DFT results

PBEsol on HSE06 geometries predicts that interstitial Mo in diamond cubic Si (space group Fd-3m) (charge +1, spin 1/2, about C3v symmetry, nucleus: Si with 4 Si at 2.34 to 2.39 Å and 1 Mo at 2.49 Å, 2.49 Å from the atom with the most spin) (remark: sensitive to the k-mesh; rough, as it's sensitive to the k-mesh; the isotropic part lacks core polarization) has an isotropic hyperfine constant a(²⁹Si) of 4.69 MHz and an A_dip(²⁹Si) (A∥ = A_iso + 2A_dip) of -1.07 MHz.